Crystal & Symmetry & Method & Result \\
\hline
orthorhombic LiN₄ScTi₂ & Ccc2, no. 37 & HSE & heat of formation -1.6 eV/atom \\
Ti2ReAl & Pmma & r²SCAN & heat of formation -0.5 eV/atom \\
cubic Ag₃O₄Th & Pm3̄n, no. 223 & r²SCAN & mean atomic volume 14 A^3/atom \\
rhombohedral Pd₃Se₂ & R32, no. 155 & r²SCAN & heat of formation -0.3 eV/atom \\
tetragonal CuGe₂Ni₅ & I4/mmm, no. 139 & r²SCAN & magnetization M 0.0 Bohr magnetons per atom \\
monoclinic Sn₃Te₆Y₂ & C2/m, no. 12 & r2SCAN+rVV10 & mean atomic volume 34 A^3/atom \\
Tl2Ti4O9 & C2/m & HSE & calculated bandgap 3.8 eV \\
tetragonal Hf₃Si₄Zr₂ & P4₁2₁2, no. 92 & r²SCAN & mean formation energy of a set of vacancies 2.62 eV \\